DFT results

1. cinnabar-type mercury selenide: r²SCAN+rVV10 shifted to the HSE06 gap n_⊥c (λ = 589 nm) 3.49, n_c(589 nm) 3.89; vs expt.: HgSe (F-43m): refractive index 3.46 (at 589 nm)
2. LaSi2 [C2/m]: DFT (r2SCAN) NN Si–Si separation 2.40 Å, shortest La–Si bond length 3.12 Å
3. Au2PdAl [P4/mmm, no. 123]: DFT (r2SCAN) avg. Bader charge (Au) -0.68 e, avg. Bader charge (Pd) -0.35 e, avg. Bader charge (Al) 1.70 e
4. ErNi4P2 [P4_2/mnm, no. 136]: DFT (r2SCAN) real dielectric function ε_1(633 nm) -3.5, ε″(633 nm) 14
5. C3H2K2O5 [P2_1/c, no. 14]: r²SCAN+rVV10 3p-projected electron count per K site in the occupied bands 6.0, centre of gravity of the occupied K 3p states with respect to the top of the valence band -11.10 eV, 1s-projected electron count per H site in the occupied bands 0.5, centre of gravity of the occupied H 1s states with respect to the top of the valence band -5.27 eV, 2p-projected electron count per C site in the occupied bands 2.0, centre of gravity of the occupied C 2p states with respect to the top of the valence band -5.42 eV
6. AgCl2F2 [P4/mbm, no. 127]: r²SCAN+rVV10 m_e* in the ab plane 1.8 m_0, electron effective mass along the c axis 26 m_0
7. ZrPdAg [I4mm, no. 107]: DFT (r2SCAN) enthalpy of formation -0.47 eV per atom
8. SrAu3Ge [I4mm, no. 107]: DFT (r2SCAN) magnitude of e²qQ/h at the Ge site 4.08 MHz, frequency of the uppermost Ge NQR line 0.680 MHz
9. Nb2MnGa3 [R-3m, no. 166]: DFT (r2SCAN) enthalpy of formation -0.35 eV per atom
10. KTl2Cu2F7 [I4/mmm, no. 139]: r²SCAN+U shortest Cu–F bond length 1.88 Å, shortest K–F bond length 2.81 Å, shortest Tl–F bond length 2.84 Å
11. KRaEuWO6 [F-43m, no. 216]: DFT (r2SCAN) formation energy relative to the convex hull 1 meV per atom, energy of cohesion 5.71 eV per atom, density 7.62 g/cc, formation energy per atom including spin-orbit coupling -2.759 eV per atom
12. RbInVBr6 [P-31c, no. 163]: r²SCAN+U+rVV10 maximum spin moment within an atomic sphere 2.56 Bohr magnetons